SnO2:I (P42/mnm, 3.12% of the O sublattice, [I] = 1.7×10²¹ cm⁻³), periodic neutral doping, host r2SCAN lattice, single mirror plane at the site, without spin-orbit coupling | HSE06 on r2SCAN geometries (remark: not checked against measurements; the host is distorted throughout the cell; another form is close in energy, and other methods may prefer it) | dopant-induced VB edge shift (host-core reference) -0.201 eV | retained spectral weight at the valence band maximum (VBM) 72 % | percentage contribution of iodine to the valence band maximum (VBM) 2.8 % | conduction-band shift ΔEc relative to the undoped crystal, aligned at the host cores -0.112 eV | unfolded weight at the conduction band edge Ec 93 % | percentage contribution of iodine to the conduction band minimum (CBM) 3.1 %
W(CO)6 on hydroxylated wurtzite ZnO(0001) (5.6 bridging OH/nm²), 0.92 intact molecules per nm² | r2SCAN+rVV10 (remark: the slab has an unscreened polarization field; a bond of the surface opens) | deformation energy of the substrate 2.90 eV | E_def(adsorbate) 2.20 eV | ΔE_int of the deformed adsorbate and slab -6.55 eV | ΔEc,nl on adsorption (nonlocal dispersion term) -0.60 eV
gaseous TiF3(NMe2), name: (dimethylamido)trifluorotitanium | G0W0@ωB97X-D3(BJ)//ωB97X-D3(BJ) (remark: not checked against measurements) | vertical ionization energy from occupied level 1 (counted from the HOMO, degenerate levels as one) 9.8 eV | vertical ionization energy from occupied level 2 (counted from the HOMO, degenerate levels as one) 12.5 eV | vertical ionization energy from occupied level 3 (counted from the HOMO, degenerate levels as one) 14.0 eV | vertical ionization energy from occupied level 4 (counted from the HOMO, degenerate levels as one) 14.3 eV | vertical ionization energy from occupied level 5 (counted from the HOMO, degenerate levels as one) 14.6 eV | vertical ionization energy from occupied level 6 (counted from the HOMO, degenerate levels as one) 14.7 eV
m-Hf0.5Zr0.5O2 (-111) slab in vacuum (P21/c, 6 cation layers), Hf and Zr in alternate planes, bare, doped with 1 N for O and 1 F for O per 44 Å² cell, dopants in the outermost cation layer | one-shot HSE06 on r2SCAN+rVV10 orbitals and geometries (remark: not checked against measurements; the k-mesh can miss a band edge) | IE (dopant-side face) 7.19 eV | ionization energy at the surface far from the dopants 7.58 eV | electron affinity Eea of the film face nearer the dopant atoms 2.06 eV | electron affinity χ on the far side of the film 2.45 eV | computed electronic band gap (counting any surface states) 5.13 eV